Computed values

Calculations on Al$_{4}$CuTi (space group P3m1) with PET-OMAD-S (machine-learned potential) yield a shear modulus (Hill average) of 36.95 GPa, a Young's modulus (Hill average) of 97.39 GPa, an elastic constant C11 of 134.3 GPa, an elastic constant C12 of 65.04 GPa, an elastic constant C13 of 62.59 GPa and an elastic constant C33 of 154.0 GPa.